Calculated properties

Q: What does transition-state theory on r2SCAN+rVV10 give for the reaction Si-O + NH3 → Si-NH2 + H-O of one molecule with one Si-O bond in densified amorphous SiO2 (at one 1.61 Å bond picked as typical, with the attacked Si bonded to 4 O, and the leaving O to 2 Si at an angle of 148° to the bond) (remark: not checked against measurements; the glass is a bond-switching model; a higher saddle may lie on the way; no tunnelling or back reaction)?
A: The pre-exponential factor including the ZPE term at 25 °C (log10 of the value in s⁻¹) is 12.2, the log₁₀ of the elementary-step rate constant in s⁻¹ once the molecule has reached the bond, at 400 °C is -7.4, the log₁₀ k_eff (effective rate per bond in s⁻¹, equilibrium with 1 bar gas, 400 °C) is -13.0, the pre-exponential factor including the ZPE term at 400 °C (log10 of the value in s⁻¹) is 11.4, the log₁₀ of the elementary-step rate constant in s⁻¹ once the molecule has reached the bond, at 900 °C is 0.3 and the log₁₀ k_eff (effective rate per bond in s⁻¹, equilibrium with 1 bar gas, 900 °C) is -5.3.

Task: estimate the transition-state theory on r2SCAN+rVV10 result for the reaction P=O + H2 → P(H)-OH of one molecule with one P=O bond in phosphosilicate glass with one P to eight Si (modelled as Si32P4O74) (at one 1.45 Å bond picked for a low transition state, with the attacked P bonded to 4 O, and the double bond's O to 1 P) (remark: not checked against measurements; the glass is a bond-switching model; other bonds change too; the highest of 2 saddles; a higher saddle may lie on the way; no tunnelling or back reaction).
Answer: pre-exponential factor including the ZPE term at 25 °C (log10 of the value in s⁻¹) 11.3, log₁₀ of the elementary-step rate constant in s⁻¹ once the molecule has reached the bond, at 400 °C 0.1, log₁₀ k_eff (effective rate per bond in s⁻¹, equilibrium with 1 bar gas, 400 °C) -7.2, pre-exponential factor including the ZPE term at 400 °C (log10 of the value in s⁻¹) 11.4, log₁₀ of the elementary-step rate constant in s⁻¹ once the molecule has reached the bond, at 900 °C 4.8 and log₁₀ k_eff (effective rate per bond in s⁻¹, equilibrium with 1 bar gas, 900 °C) -1.6